Calculated properties

1. amorphous indium-gallium oxide (1:5 In:Ga), metal with a share of the trapped electrons at an O vacancy holding one H (charge -1; with two electrons trapped on metals): r²SCAN ΔSCF (remark: not checked against measurements; a learned potential made the glass; without the cell's charged background, about 0.2 eV higher per unit of positive charge; some sites include a lasting rearrangement of the glass; most sites are probably less stable than at charge +1) average Ga 2p binding energy shift for 7 sites occupied by Ga, with respect to the Ga average in the defect-free film -0.46 eV, minimum Ga 2p core-level shift (CLS) across 7 Ga sites, referenced to the mean Ga binding energy in the defect-free film -0.81 eV, XPS binding-energy shift of Ga 2p from the gallium average in the defect-free film (highest value among 7 sites where the probed atom is Ga) -0.30 eV
2. hydroxylated α-cristobalite SiO2(101) with 4.9 OH/nm² as single silanols, ordered monolayer of the silanetriol C8H20O3Si (O-H* + R-Si(OH)3 → O-Si(OH)2R* + H2O, R = octyl), 4.9 molecules per square nanometre, with 2 in the computational cell: optB88-vdW on rev-vdW-DF2 geometries (remark: not checked against measurements; the silanes aren't cross-linked) ΔE_rxn per molecule (vs uncoated surface + gas, negative if favourable) -1.63 eV
3. bare TiN(100), reaction Ru(tmm)(CO)3 → Ru(tmm)(CO)2* + CO* (Ru(tmm)(CO)3 = tricarbonyl(trimethylenemethane)ruthenium) at a full inhibitor layer of 1,2,4-triazole (bound by triazole → C2H2N3* + ½ H2; 5.6 per nm²), less one molecule per cell,, 1.78 nm² cell, gas at 10 Pa: transition-state theory on rev-vdW-DF2//r²SCAN+rVV10 (remark: not checked against measurements; a higher saddle may lie on the way; an unconfirmed saddle; its electronic state is in doubt; with estimated vibrations) log10 of the site-normalized net reaction rate in s⁻¹ at 150 °C, with competing channels neglected -16.2, log10 of the site-normalized net reaction rate in s⁻¹ at 250 °C, with competing channels neglected -13.6, log10 of the site-normalized net reaction rate in s⁻¹ at 350 °C, with competing channels neglected -11.9
4. bcc Ta, interstitial nitrogen (N(i)), at the global minimum of its migration energy profile: RPBE (remark: the same calculation in PBEsol missed its lab check) trace of the relaxation volume tensor 6.5 Å^3
5. wurtzite AlN in P63mc, no. 186, germanium–silicon complex (Ge(Al)–Si(Al)), lowest formation energy configuration for each q: HSE06 (remark: not checked against measurements) variation in defect formation energy with Fermi level at the top of the valence band, charge state -2, isotropic volume change of -1.5% 226 meV, variation in defect formation energy with Fermi level at the top of the valence band, charge state -2, isotropic volume change of +1.5% -229 meV, formation energy at -2% (001) biaxial strain relative to the unstrained crystal, charge state -2, Fermi level at the valence band maximum 423 meV, formation energy at +2% (001) biaxial strain relative to the unstrained crystal, charge state -2, Fermi level at the valence band maximum -594 meV, change in defect formation energy at -1% strain under uniaxial stress along [100] for charge state -2, most favorable orientation, Fermi level at the VBM 70 meV, change in defect formation energy at +1% strain under uniaxial stress along [100] for charge state -2, most favorable orientation, Fermi level at the VBM -116 meV
6. the gas-phase silylation MoOCl3 + SiH4 → MoO(SiH3)Cl2 + HCl: PW6B95-D3(BJ)//ωB97X-D3(BJ) (remark: not checked against measurements) ΔH‡(298 K) relative to separated reactants on the doublet surface 102.9 kJ/mol
7. fcc Pb: r2SCAN (remark: not checked against measurements; the phonons aren't converged; the lattice has imaginary phonons at 295 K in one or more functionals) ρ₀λ figure of merit in the constant-mean-free-path approximation 8.17 ×10⁻¹⁶ Ω m²
8. reaction of F⁻ with the SiGe oxide cluster model Ge(OH)2F-OSiH3 that breaks the Ge–O bond in aqueous solution, microsolvated by 3 extra waters, 1 mol/L etchant, associative route: ωB97M-V/C-PCM//B3LYP-D4 (remark: this method missed its lab check) Gibbs free energy of association of the separated reactants into the reactant complex at 25 °C 5.1 kJ/mol, activation free energy from the separated reactants to the first transition state (Ge–F bond formation) at 25 °C 13.0 kJ/mol, relative Gibbs energy of intermediate 1 (adduct, 25 °C, separated reactants = 0) -32.4 kJ/mol, free energy of the second transition state (formation of the Ge–O bond) relative to the isolated reactants at 25 °C -11.7 kJ/mol, ΔG(IM2) relative to isolated reactants (adduct, T = 25 °C) -11.4 kJ/mol, Gibbs free energy change at 25 °C from the separated reactants to the third transition state (2 H transfers) 24.4 kJ/mol
9. EtI adsorbed on bare α-MoO3(010), coverage 0.77 per nm², intact: r²SCAN+rVV10 net Bader charge of the adsorbate 0.10 e, shift in the local vacuum level above the surface upon adsorption -0.35 eV
10. (0001)-oriented 4H-SiC with a single OH attached to every outermost silicon atom, F atom (bonded to B; accepting an H bond from O; one of 2 alike) of intact adsorbed BF3, adsorbate coverage of 1.02 per nm²: PBEsol ΔSCF on r²SCAN+rVV10 geometries (remark: not checked against measurements; an idealized termination) ΔEB(F 1s) relative to B-bonded F in BF3 gas -3.65 eV
11. tetragonal-phase (P4mm) PbTiO3(001) with SrO-terminated SrRuO3(001) top and bottom contacts shorted together, 17 cation planes thick, ending in TiO2, cubic perovskite SrRuO3 strained to fit the film, abrupt single-domain model, with Hf in place of all the outermost cations at its top interface, polarized away from the top interface, planes counted from the interface that the polarization points away from: r²SCAN+rVV10 (remark: not checked against measurements) DOS(EF) of cation plane 13 0.056 per eV per cation, DOS(EF) of cation plane 14 0.0022 per eV per cation, DOS(EF) of cation plane 15 0.29 per eV per cation, DOS(EF) of cation plane 16 0.0037 per eV per cation, DOS(EF) of cation plane 17 0.18 per eV per cation
12. transition state for the gas-phase ligand-exchange reaction WCl5 + SiH(CH3)3 → WHCl4 + SiCl(CH3)3, reaction path with spin multiplicity 2: ωB97X-D3(BJ) imaginary frequency magnitude 150 1/cm, additional inter-reactant W–Si bond distance 3.23 angstrom, MBO(W–Si) for the additional bond between reactants 1 and 2 0.15, Hirshfeld partial charge summed over the first reactant's atoms -0.14 e, integrated spin density on the atoms of reactant 1 1.00
13. low-density a-InGaZnO4 (ρ = 5.53 g/cm³), Ga atom (with a share of the trapped electrons; neighbours O at 1.87, 1.91, 2.09 and 2.10 Å; nearest metal Zn at 2.50 Å; 1.81 Å from the defect) at an O vacancy (charge 0; the missing O was bonded to 1 Ga and 3 Zn; nearest metals Zn at 1.7 Å, Ga at 1.8 Å, Zn at 2.2 Å, Zn at 3.3 Å and Zn at 3.5 Å): LAK ΔSCF on r²SCAN geometries (remark: not checked against measurements; a learned potential made the glass) Ga 2p core-level shift (CLS) from the mean Ga binding energy in the pristine film -0.71 eV
14. elementary step TaI5* + * → TaI4* + I* on Al3Ta(110) with Al termination: rev-vdW-DF2 (remark: this method puts whole depositions too far uphill) ΔE_rxn (species adsorbed separately) -1.35 eV
15. the reaction HCN* → CH* + N* on Al/Rh-terminated RhAl(110): optB88-vdW//rev-vdW-DF2 (remark: not checked against measurements) ΔE_rxn (species adsorbed separately) 0.59 eV
16. TaCl5⁺ + C2H4 + 2e⁻ channel in electron ionization of gas-phase TaCl5(C2H4): ωB97M-V//ωB97X-D3(BJ) (remark: not checked against measurements) thermodynamic threshold energy at 0 K 10.61 eV
17. a-HfO2 (6.7 OH/nm²), reaction O-[C4H12NSi]* + HfCpCl3 → O-Hf(C5H5)Cl2* + [C4H12NSi]Cl (HfCpCl3 = trichloro(cyclopentadienyl)hafnium) at a full inhibitor layer of bis(dimethylamino)dimethylsilane (bound by SiMe2(NMe2)2 + H* → SiC4H12N* + C2H7N; 1.7 per nm²), surface cell area 1.19 nm²: r²SCAN+rVV10 (remark: not checked against measurements; one patch of a glass that a learned potential made) reaction energy from the separated reactants to the adsorbed products 0.36 eV, reaction energy from the separated reactants to the separated products 0.33 eV
18. half-monolayer (2×1) phase of O in triply coordinated sites on Mo(110), Cl atom (in Cl3Hf; bonded to Hf, and to 2 Mo of the surface) of reacted HfCl4 (split into Cl3Hf (on Mo and O) and Cl (on Mo)), adsorbate coverage of 0.89 per nm²: r²SCAN on r²SCAN+rVV10 geometries (remark: other products may be lower) atoms-in-molecules (AIM) charge on Cl in the ground state -0.62 e, QTAIM charge of Cl in the presence of the core hole, including the hole's charge -0.04 e, ΔN_Bader of the adsorbate (core-hole state minus ground state, overestimates charge transfer) 0.54
19. Ga_S in free-standing monolayer 2H-MoS2: r²SCAN+rVV10 (remark: not checked against measurements) neutral defect formation energy (solid gallium and α-sulfur references) 3.45 eV
20. hexagonal Zn2Sc in P63/mmc, no. 194: r²SCAN+rVV10//rev-vdW-DF2 (remark: not checked against measurements; counts from a magnetic state of an element, which rev-vdW-DF2 finds nonmagnetic) formation energy from the elements -0.40 eV/atom
21. zincblende GaN with 41.7% Er cation substitution, σ = 0, single SQS configuration, Ga28Er20N48: HSE06 on r²SCAN+rVV10 geometries (remark: this method missed its lab check; 4f levels left out) calculated bandgap (counting any defect levels) 2.82 eV
22. Si–N bond cleavage in the silicon nitride cluster model Si(OH)3-N(SiH3)2 by F⁻ with NH4⁺ in aqueous solution, 3 extra explicit H2O, [preassociated etchant] = 1 M, associative mechanism: r²SCAN-D4/SMD//B3LYP-D4 (remark: this method missed its lab check; the change with temperature is unreliable; ωB97M-V's Si-N barriers are far below those from measured etch rates) per-bond log10 TST rate (rate in s⁻¹) for 1 M preassociated etchant at T = 80 °C 3.9
23. vacancy-compensated antipolar Pbca-ZrO2 (6.25 cation% Y, 3.12 cation% Si, 1.56% of O sites vacant), σ = 0, single SQS configuration, Zr29Y2SiO63: r²SCAN+rVV10 (remark: not checked against measurements) ΔE relative to the polar Pca2_1 phase -1.6 meV per formula unit
24. SiF3I(a) → SiF3(a) + I(a) on CoSi(100)-Co/Si: harmonic transition-state theory on RPBE//rev-vdW-DF2 log10 of the forward rate coefficient in s⁻¹ at 200 °C 8.9, log10 of the forward rate coefficient in s⁻¹ at 300 °C 9.5, log10 of the forward rate coefficient in s⁻¹ at 400 °C 9.9, log10 kb (s⁻¹ per site, unit coverages) at 300 °C -1.0, log10 γ at 300 °C, γ = reaction probability per gas-surface collision -6.8